Calculated properties

amorphous In-Ga-Zn-O (In:Ga:Zn = 4:2:3), O atom (neighbours In at 2.10 Å (which has 6 O), In at 2.15 Å (5 O), In at 2.27 Å (6 O), In at 2.28 Å (5 O); 2.4 Å from the defect) at interstitial H (charge -1; as H on metal; nearest metals In at 1.8 Å, In at 2.0 Å, Ga at 2.1 Å, In at 2.6 Å and In at 3.5 Å) / r2SCAN (remark: not checked against measurements; a learned potential made the glass; usually not the lowest form at this charge; without the cell's charged background, about 0.2 eV higher per unit of positive charge; with the core hole its sign may differ) / O 1s BE shift (initial state only) vs. mean O BE of the defect-free film -0.36 eV / initial-state chemical shift of the O 1s XPS binding energy from the same atom's defect-free value -0.53 eV
Ga2O3 in the amorphous phase, O atom (bonded to 3 Ga; 3.52 Å from the defect) at an O vacancy (charge +2; the missing O was bonded to 3 Ga; nearest metals Ga at 1.8 Å, Ga at 2.2 Å, Ga at 2.4 Å, Ga at 2.4 Å and Ga at 3.2 Å) / r2SCAN (remark: not checked against measurements; a learned potential made the glass; includes a lasting rearrangement of the glass; without the cell's charged background, about 0.2 eV higher per unit of positive charge; with the core hole its sign may differ) / O 1s BE shift (initial state only) vs. mean O BE of the defect-free film 0.07 eV / initial-state chemical shift of the O 1s XPS binding energy from the same atom's defect-free value 0.07 eV
InGaZnO4 in a low-density amorphous state at 5.24 g/cm³, O atom (neighbours Ga at 1.80 Å (which has 4 O), Zn at 1.95 Å (4 O), Ga at 1.95 Å (5 O)), non-defective cell, melt-quench realization 2 / r2SCAN (remark: not checked against measurements; a learned potential made the glass) / O 1s BE shift (initial state only) vs. mean O BE of the defect-free film 0.02 eV
amorphous In-Ga-Zn oxide (In:Ga:Zn = 5:1:6), O atom (bonded to 2 In and 2 Zn; 3.47 Å from the defect) at interstitial H (charge +1; as a hydroxyl; nearest metals Zn at 2.3 Å, In at 2.4 Å, In at 2.5 Å, Zn at 2.6 Å and In at 3.0 Å) / r2SCAN (remark: not checked against measurements; a learned potential made the glass; without the cell's charged background, about 0.2 eV higher per unit of positive charge; with the core hole its sign may differ) / O 1s BE shift (initial state only) vs. mean O BE of the defect-free film -0.03 eV / initial-state chemical shift of the O 1s XPS binding energy from the same atom's defect-free value 0.12 eV
amorphous In-Ga-Zn-O (In:Ga:Zn = 5:1:3), O atom (bonded to 2 In and 2 Zn; 2.81 Å from the defect) at an O vacancy holding two H (charge 0; as two H on metals; the missing O was bonded to 3 In and 1 Zn; nearest metals In at 1.9 Å, In at 2.5 Å, In at 2.5 Å, Zn at 2.6 Å and In at 3.6 Å) / r2SCAN (remark: not checked against measurements; a learned potential made the glass; with the core hole its sign may differ) / O 1s BE shift (initial state only) vs. mean O BE of the defect-free film 0.49 eV / initial-state chemical shift of the O 1s XPS binding energy from the same atom's defect-free value 0.27 eV
amorphous In-Ga-Zn oxide (In:Ga:Zn = 3:1:1), O atom (bonded to 4 In and 1 Ga; to 3 In and 1 Ga without the defect; 3.42 Å from the defect) at interstitial H (charge -1; as H on metal; nearest metals Zn at 1.6 Å, Zn at 1.7 Å, In at 2.6 Å, In at 2.7 Å and In at 3.5 Å) / r2SCAN (remark: not checked against measurements; a learned potential made the glass; usually not the lowest form at this charge; includes a lasting rearrangement of the glass; without the cell's charged background, about 0.2 eV higher per unit of positive charge; with the core hole its sign may differ) / O 1s BE shift (initial state only) vs. mean O BE of the defect-free film -0.23 eV / initial-state chemical shift of the O 1s XPS binding energy from the same atom's defect-free value -0.09 eV
amorphous In-Ga oxide (In:Ga = 3:1), O atom (bonded to 2 In and 1 Ga; 2.92 Å from the defect) at interstitial H (charge -1; as a hydroxyl; nearest metals In at 2.5 Å, In at 2.7 Å, In at 2.7 Å, In at 2.7 Å and In at 2.8 Å) / r2SCAN (remark: not checked against measurements; a learned potential made the glass; it may ionize in a larger cell; metals trap two of the electrons, and in HSE06 such forms are almost never as stable as charge +1; without the cell's charged background, about 0.2 eV higher per unit of positive charge; with the core hole its sign may differ) / O 1s BE shift (initial state only) vs. mean O BE of the defect-free film -0.08 eV / initial-state chemical shift of the O 1s XPS binding energy from the same atom's defect-free value -0.18 eV
amorphous In-Ga-Zn oxide (In:Ga:Zn = 1:1:2), O atom (bonded to 2 In and 1 Zn; 2.97 Å from the defect) at an O vacancy holding one H (charge +1; as H on metal; the missing O was bonded to 2 In and 2 Zn; nearest metals Zn at 1.8 Å, In at 2.1 Å, In at 2.3 Å, Zn at 2.5 Å and In at 3.1 Å) / r2SCAN (remark: not checked against measurements; a learned potential made the glass; without the cell's charged background, about 0.2 eV higher per unit of positive charge; with the core hole its sign may differ) / O 1s BE shift (initial state only) vs. mean O BE of the defect-free film -0.03 eV / initial-state chemical shift of the O 1s XPS binding energy from the same atom's defect-free value 0.13 eV
amorphous In-Ga-Zn-O (In:Ga:Zn = 1:1:4), O atom (bonded to 2 Ga and 1 Zn; 4.00 Å from the defect) at an O vacancy holding two H (charge 0; as two H on metals; the missing O was bonded to 4 Zn; nearest metals Zn at 1.9 Å, Zn at 2.0 Å, Zn at 2.1 Å, Zn at 2.1 Å and Zn at 3.7 Å) / r2SCAN (remark: not checked against measurements; a learned potential made the glass; includes a lasting rearrangement of the glass; with the core hole its sign may differ) / O 1s BE shift (initial state only) vs. mean O BE of the defect-free film -0.17 eV / initial-state chemical shift of the O 1s XPS binding energy from the same atom's defect-free value -0.17 eV
amorphous In-Ga-Zn-O (In:Ga:Zn = 1:3:6), O atom (bonded to 1 In, 1 Ga and 2 Zn; 3.00 Å from the defect) at interstitial H (charge -1; as H on metal; nearest metals Zn at 1.7 Å, Zn at 1.7 Å, Zn at 2.9 Å, Ga at 3.0 Å and Zn at 3.3 Å) / r2SCAN (remark: not checked against measurements; a learned potential made the glass; usually not the lowest form at this charge; includes a lasting rearrangement of the glass; without the cell's charged background, about 0.2 eV higher per unit of positive charge; with the core hole its sign may differ) / O 1s BE shift (initial state only) vs. mean O BE of the defect-free film 0.50 eV / initial-state chemical shift of the O 1s XPS binding energy from the same atom's defect-free value 0.18 eV
amorphous In-Ga-Zn-O (In:Ga:Zn = 1:2:1), O atom (bonded to 2 Ga and 1 Zn; 2.68 Å from the defect) at an O vacancy (charge 0; the missing O was bonded to 1 In and 2 Ga; nearest metals Ga at 1.4 Å, In at 1.7 Å, Ga at 2.9 Å, Zn at 3.3 Å and Ga at 3.4 Å) / r2SCAN (remark: not checked against measurements; a learned potential made the glass; with the core hole its sign may differ) / O 1s BE shift (initial state only) vs. mean O BE of the defect-free film 0.26 eV / initial-state chemical shift of the O 1s XPS binding energy from the same atom's defect-free value 0.13 eV
amorphous In-Ga-Zn oxide (In:Ga:Zn = 1:4:1), O atom (bonded to 2 In and 1 Ga; 3.43 Å from the defect) at interstitial H (charge +1; as a hydroxyl; nearest metals Ga at 2.4 Å, Ga at 2.5 Å, Ga at 2.6 Å, Ga at 2.6 Å and In at 2.7 Å) / r2SCAN (remark: not checked against measurements; a learned potential made the glass; without the cell's charged background, about 0.2 eV higher per unit of positive charge; with the core hole its sign may differ) / O 1s BE shift (initial state only) vs. mean O BE of the defect-free film -0.47 eV / initial-state chemical shift of the O 1s XPS binding energy from the same atom's defect-free value 0.06 eV
amorphous In-Ga-Zn-O (In:Ga:Zn = 2:1:3), interstitial H (charge -1) / r2SCAN (remark: not checked against measurements; a learned potential made the glass; without the cell's charged background, about 0.2 eV higher per unit of positive charge; with the core hole its sign may differ; some sites aren't minima in HSE06; some sites include a lasting rearrangement of the glass; most sites probably have a lower form) / initial-state O 1s BE shift (avg. over O within 4 Å of the defect vs. same atoms without it, avg. of 8 sites) -0.09 eV / initial-state O 1s BE shift (avg. over O within 4 Å of the defect vs. same atoms without it, min. of 8 sites) -0.15 eV / defect-induced change in the average initial-state 1s binding energy of the same oxygen atoms within 4 Å of the defect (maximum across 8 sites) 0.01 eV
amorphous In-Ga-Zn oxide (In:Ga:Zn = 10:1:1), O atom (bonded to 4 In; 3.16 Å from the defect) at an O vacancy holding two H (charge +2; as one H on metal and a hydroxyl; the missing O was bonded to 3 In and 1 Zn; nearest metals In at 1.9 Å, In at 2.3 Å, Zn at 2.6 Å, In at 2.8 Å and In at 3.4 Å) / r2SCAN (remark: not checked against measurements; a learned potential made the glass; without the cell's charged background, about 0.2 eV higher per unit of positive charge; with the core hole its sign may differ) / O 1s BE shift (initial state only) vs. mean O BE of the defect-free film -0.04 eV / initial-state chemical shift of the O 1s XPS binding energy from the same atom's defect-free value -0.18 eV
amorphous indium-zinc oxide (1:1 In:Zn), O atom (bonded to 4 In and 1 Zn; to 3 In and 1 Zn without the defect; 1.66 Å from the defect) at an O vacancy (charge +2; the missing O was bonded to 2 In and 1 Zn; nearest metals In at 2.1 Å, Zn at 2.2 Å, In at 2.3 Å, Zn at 2.9 Å and In at 2.9 Å) / r2SCAN (remark: not checked against measurements; a learned potential made the glass; without the cell's charged background, about 0.2 eV higher per unit of positive charge; with the core hole its sign may differ) / O 1s BE shift (initial state only) vs. mean O BE of the defect-free film 0.72 eV / initial-state chemical shift of the O 1s XPS binding energy from the same atom's defect-free value 0.62 eV
amorphous In-Ga-Zn-O (In:Ga:Zn = 2:3:1), O atom (bonded to 1 In and 2 Ga; 3.91 Å from the defect) at interstitial H (charge -1; as H on metal; nearest metals Ga at 1.6 Å, In at 2.2 Å, Ga at 3.0 Å, Zn at 3.0 Å and Ga at 3.3 Å) / r2SCAN (remark: not checked against measurements; a learned potential made the glass; usually not the lowest form at this charge; includes a lasting rearrangement of the glass; without the cell's charged background, about 0.2 eV higher per unit of positive charge; with the core hole its sign may differ) / O 1s BE shift (initial state only) vs. mean O BE of the defect-free film -0.10 eV / initial-state chemical shift of the O 1s XPS binding energy from the same atom's defect-free value -0.27 eV
amorphous In-Ga-Zn-O (In:Ga:Zn = 2:2:1), O atom (bonded to 1 In, 2 Ga and 1 Zn; 2.84 Å from the defect) at interstitial H (charge +1; as a hydroxyl; nearest metals Zn at 2.4 Å, In at 2.4 Å, Zn at 2.6 Å, Ga at 2.7 Å and Zn at 2.9 Å) / r2SCAN (remark: not checked against measurements; a learned potential made the glass; without the cell's charged background, about 0.2 eV higher per unit of positive charge; with the core hole its sign may differ) / O 1s BE shift (initial state only) vs. mean O BE of the defect-free film -0.43 eV / initial-state chemical shift of the O 1s XPS binding energy from the same atom's defect-free value -0.03 eV
amorphous indium-gallium oxide (1:2 In:Ga), O atom (bonded to 2 In and 1 Ga; to 2 In and 2 Ga without the defect; 3.83 Å from the defect) at an O vacancy holding one H (charge +1; as H on metal; the missing O was bonded to 2 In and 1 Ga; nearest metals Ga at 1.9 Å, In at 2.2 Å, In at 2.4 Å, Ga at 3.0 Å and Ga at 3.4 Å) / r2SCAN (remark: not checked against measurements; a learned potential made the glass; without the cell's charged background, about 0.2 eV higher per unit of positive charge; with the core hole its sign may differ) / O 1s BE shift (initial state only) vs. mean O BE of the defect-free film -0.35 eV / initial-state chemical shift of the O 1s XPS binding energy from the same atom's defect-free value 0.17 eV
amorphous In-Ga oxide (In:Ga = 1:1), O atom (bonded to 4 In; 3.63 Å from the defect) at an O vacancy holding one H (charge +1; as H on metal; the missing O was bonded to 4 In; nearest metals In at 2.2 Å, In at 2.3 Å, In at 2.4 Å, In at 2.5 Å and In at 3.7 Å) / r2SCAN (remark: not checked against measurements; a learned potential made the glass; without the cell's charged background, about 0.2 eV higher per unit of positive charge; with the core hole its sign may differ) / O 1s BE shift (initial state only) vs. mean O BE of the defect-free film 0.09 eV / initial-state chemical shift of the O 1s XPS binding energy from the same atom's defect-free value -0.14 eV
amorphous indium-gallium oxide (2:1 In:Ga), O atom (bonded to 4 In; 3.03 Å from the defect) at an O vacancy (charge 0; the missing O was bonded to 3 In and 1 Ga; nearest metals In at 1.7 Å, In at 2.0 Å, Ga at 2.2 Å, In at 2.7 Å and Ga at 3.3 Å) / r2SCAN (remark: not checked against measurements; a learned potential made the glass; includes a lasting rearrangement of the glass; with the core hole its sign may differ) / O 1s BE shift (initial state only) vs. mean O BE of the defect-free film 0.21 eV / initial-state chemical shift of the O 1s XPS binding energy from the same atom's defect-free value 0.09 eV
amorphous In-Ga-Zn-O (In:Ga:Zn = 1:3:2), O atom (bonded to 1 Ga and 2 Zn; 3.27 Å from the defect) at interstitial H (charge -1; as H on metal; nearest metals Zn at 1.6 Å, In at 2.1 Å, Ga at 2.4 Å, Ga at 3.1 Å and Ga at 3.2 Å) / r2SCAN (remark: not checked against measurements; a learned potential made the glass; usually not the lowest form at this charge; includes a lasting rearrangement of the glass; without the cell's charged background, about 0.2 eV higher per unit of positive charge; with the core hole its sign may differ) / O 1s BE shift (initial state only) vs. mean O BE of the defect-free film -0.05 eV / initial-state chemical shift of the O 1s XPS binding energy from the same atom's defect-free value 0.09 eV
amorphous gallium-zinc oxide (2:1 Ga:Zn), O atom (bonded to 3 Ga; 3.11 Å from the defect) at an O vacancy (charge +2; the missing O was bonded to 1 Ga and 2 Zn; nearest metals Ga at 1.9 Å, Zn at 2.9 Å, Ga at 2.9 Å, Zn at 3.0 Å and Zn at 3.1 Å) / r2SCAN (remark: not checked against measurements; a learned potential made the glass; without the cell's charged background, about 0.2 eV higher per unit of positive charge; with the core hole its sign may differ) / O 1s BE shift (initial state only) vs. mean O BE of the defect-free film -0.16 eV / initial-state chemical shift of the O 1s XPS binding energy from the same atom's defect-free value 0.47 eV
amorphous In-Ga-Zn-O (In:Ga:Zn = 4:1:1), O atom (bonded to 2 In, 1 Ga and 1 Zn; 2.91 Å from the defect) at interstitial H (charge +1; as a hydroxyl; nearest metals Ga at 2.4 Å, In at 2.6 Å, In at 2.6 Å, In at 2.9 Å and Ga at 3.2 Å) / r2SCAN (remark: not checked against measurements; a learned potential made the glass; without the cell's charged background, about 0.2 eV higher per unit of positive charge; with the core hole its sign may differ) / O 1s BE shift (initial state only) vs. mean O BE of the defect-free film 0.21 eV / initial-state chemical shift of the O 1s XPS binding energy from the same atom's defect-free value 0.10 eV
amorphous In-Ga-Zn oxide (In:Ga:Zn = 2:1:1), O atom (bonded to 2 In, 1 Ga and 1 Zn; 3.38 Å from the defect) at interstitial H (charge -1; as a hydroxyl; nearest metals Ga at 2.3 Å, Zn at 2.5 Å, In at 2.7 Å, In at 2.8 Å and Zn at 2.8 Å) / r2SCAN (remark: not checked against measurements; a learned potential made the glass; it may ionize in a larger cell; metals trap two of the electrons, and in HSE06 such forms are almost never as stable as charge +1; includes a lasting rearrangement of the glass; without the cell's charged background, about 0.2 eV higher per unit of positive charge; with the core hole its sign may differ) / O 1s BE shift (initial state only) vs. mean O BE of the defect-free film 0.17 eV / initial-state chemical shift of the O 1s XPS binding energy from the same atom's defect-free value -0.22 eV